Neutral antisite In on the Ga sublattice (site 6 of 6) in Ga3InSb4 (space group R3m) (supercell of 48 atoms) was studied in DFT (PBEsol), where its average outward movement of the atoms coordinating the defect site equals 0.129 Å and its largest displacement of a host atom equals 0.162 Å.
Within r2SCAN+D3(BJ), a neutral Hf-site vacancy in SnVHf2S8 (space group P2/m) (36-site supercell, all Δμ = 0 relative to the elemental phases) is found to have a defect formation energy of 8.4 eV.
Within r2SCAN meta-GGA, the (100) surface of MnFe7 (space group Cmmm) (4.2 Å film) is found to have an electron work function of 3.7 eV.
a (010)-oriented Co3Mo2Si4 surface (space group Imm2) (t_film = 17.3 Å) was studied in SevenNet-l3i5 (machine-learned potential), where its E_surf equals 2.1 J/m^2.
Within PBEsol+SOC, Ca2IrRh3 (space group R-3m) is found to have a near-Fermi-level density of states (DOS, window half-width ≈ 0.4 eV) of 1.044 states/eV per atom.
Within MACE-MPA-0 (machine-learned potential), a neutral Sc-site vacancy (next to 4 Pt, 5 Sc and 3 Sn) in SnPtSc2 (space group P21/m) (32-site supercell, all Δμ = 0 relative to the elemental phases) is found to have a defect formation energy of 2.4 eV.
Vanadium on the Sn site in D019 SnTi3 (substituted fraction x = 1/6) was studied in HSE06 hybrid DFT, where its near-Fermi-level density of states (DOS, window half-width ≈ 0.4 eV) equals 0.716 states/eV per atom.
C on the N site in pyrite-type GeN2 (space group Pa-3) (substituted fraction x = 1/16) was studied in DFT (PBEsol), where its substitution energy E_sub equals 1.6 eV.